First-principles data

Q: What does r2SCAN+rVV10 give for Hf3SnSe5Te3 (P3m1)?
A: The density is 7.174 g/cm³, the mean distance to the nearest neighbour is 2.755 Å, the lattice constant a is 3.849 Å, the lattice constant c is 25.83 Å and the mean distance from the Sn site to its 6 nearest neighbours is 2.806 Å.

Q: What does revPBE0 give for SrVF6 (R-3m)?
A: The volume is 13.5 Å³ per atom.